Simulation summary

| Crystal | Space group | Case | Functional | Remark | Result |
|---|---|---|---|---|---|
| NbV$_4$W$_5$ | P4/mmm | (1 1 0) surface plane, 8.7 Å film | r2SCAN+SOC | - | work function Φ 4.8 eV |
| LaAuGe | P$\bar{6}$m2 | - | r2SCAN | - | N(E) within ~0.2 eV of E$_F$ 0.553 states/eV per atom; ⟨v$_F$⟩ 3.121 10⁵ m/s |
| Cr$_3$Al$_4$ | I4/mmm | neutral Al vacancy (V$_{\mathrm{Al}}$) (next to 8 Al and 6 Cr), 35-atom cell | r2SCAN | doubtful: the cells may be in different spin or electronic states, so their differences needn't come from the stated change | N(E) within ~0.4 eV of E$_F$ 0.356 states/eV per atom; spin polarisation near the Fermi level -24.77 %; net spin magnetisation per cell 13.49 μB; largest local magnetic moment (spin contribution) 2.438 μB |
| Ti2W3N5 | P-6m2 | - | HSE06 | - | N(E) within ~0.4 eV of E$_F$ 0.211 states/eV per atom |
| Ti$_2$In$_2$N | R$\bar{3}$m | (10$\bar{1}$1) surface plane, 10.8 Å film | PET-OMAD-S (machine-learned potential) | - | surface energy per unit area 1.7 J/m² |
| NiAs-type IrSn | P63/mmc | - | PET-OMAD-S (machine-learned potential) | - | formation enthalpy -0.2 eV atom⁻¹ |
| TiS3 | P21/m | Bi substituting for S (site 2 of 3), 1 in 24 | vdW-DF-cx | doubtful: it includes the strain energy of another functional's geometry | substitutional energy 1.8 eV |
| Au$_5$In | P2/m | (1 1 0) surface plane, 8.5 Å film | r2SCAN+D3(BJ)+SOC | doubtful: the cells may differ in a second way, such as a distortion that only some of them made, so their differences needn't come from the stated change | N(E) within ~0.2 eV of E$_F$ 0.321 states/eV per atom |